Calculations on PHF2 [P-1] with r2SCAN+D4 yield a net moment of 0.0 μB/atom.

With r2SCAN+U, we obtain for LiCoF4 [P21/c] a net moment of 0.0 μB/atom.

Calculations on AsCu₃O₈Zn [R3m] with r2SCAN meta-GGA yield a net moment of 0.0 μB/atom.

With DFT (PBE), we obtain for full-Heusler Ru₂SiV a net moment of 0.0 μB/atom.

With HSE06 hybrid DFT, we obtain for BaMg₂P₂ [P3̄m1] a net moment of 0.0 μB/atom.

With r2SCAN meta-GGA, we obtain for GdIrIn [P-62m] a net moment of 0.0 μB/atom.

Calculations on C₃Ca₃S [Cm] with r2SCAN meta-GGA yield a net moment of 0.0 μB/atom.

With DFT (PBE), we obtain for TcBe3 [P63/mmc] a net moment of 0.0 μB/atom.

Calculations on Ho5Tl4 [P63/mcm] with DFT (PBE) (remark: 4f moments left out) yield a net moment of 0.0 μB/atom.

Calculations on SrLuO(BO3) [Pnma] with r2SCAN meta-GGA yield a net moment of 0.0 μB/atom.

Calculations on Tl2ZnBr4 [P42/nnm] with r2SCAN+rVV10 yield a net moment of 0.0 μB/atom.

Calculations on HoLi₃O₃ [R3̄c] with r2SCAN meta-GGA (remark: 4f moments left out) yield a net moment of 0.0 μB/atom.

Calculations on GdKS₆Sc₄ [P3̄m1] with r2SCAN meta-GGA yield a net moment of 0.0 μB/atom.

With DFT (PBE), we obtain for In₃Ir₃Si₄ [Im3̄m] a net moment of 0.0 μB/atom.

Calculations on F₄MnNi [P2₁/c] with r2SCAN+U yield a net moment of 0.5 μB/atom.

With r2SCAN+U, we obtain for F₂₃Mn₈Rb₇ [Amm2] a net moment of 0.0 μB/atom.

Calculations on MnPdSi₂Th [P4₂/mmc] with r2SCAN meta-GGA (remark: the magnetic order is undecided) yield a net moment of 0.0 μB/atom.

With r2SCAN+rVV10, we obtain for Cl₃TlZn [Cmcm] a net moment of 0.0 μB/atom.

Calculations on K₂Na₂O₄Si [P1̄] with r2SCAN meta-GGA yield a net moment of 0.0 μB/atom.

With optB86b-vdW, we obtain for palladium dioxide (PdO₂) [P6₃mc] a net moment of 0.0 μB/atom.

Calculations on CuMn₂Ni [Fm3̄m] with r2SCAN meta-GGA yield a net moment of 2.2 μB/atom.

Calculations on RuScSn [P6̄2m] with r2SCAN meta-GGA yield a net moment of 0.0 μB/atom.

With r2SCAN meta-GGA, we obtain for Ac2VTcO6 [P21/c] a net moment of 0.0 μB/atom.

With DFT (PBE), we obtain for S₃TiV₂ [P6₃/mmc] a net moment of 0.0 μB/atom.

Calculations on matlockite-type calcium bromide fluoride with HSE06 hybrid DFT yield a net moment of 0.0 μB/atom.

Calculations on Cl₆TcV [P3̄1m] with r2SCAN+U yield a net moment of 0.8 μB/atom.

Calculations on As₂CuEr [P4/nmm] with r2SCAN meta-GGA (remark: 4f moments left out) yield a net moment of 0.0 μB/atom.

Calculations on actinium oxyfluoride (AcOF) [R3̄m] with r2SCAN+rVV10 yield a net moment of 0.0 μB/atom.

With r2SCAN meta-GGA, we obtain for Ta2ReAl [Fm-3m] a net moment of 0.0 μB/atom.

With DFT (PBE), we obtain for spinel FeO₄V₂ a net moment of 0.0 μB/atom. As measured, it has a saturation moment per atom of 0.151 μB (spinel, 4 K).

With r2SCAN+U, we obtain for ilmenite-type MnNiO₃ a net moment of 0.2 μB/atom. Experimentally, it has a saturation moment per atom of 0.088 μB (298 K, room temperature, not ground state).

Calculations on HNaO₂Sr [P4/nmm] with r2SCAN+rVV10 yield a net moment of 0.0 μB/atom.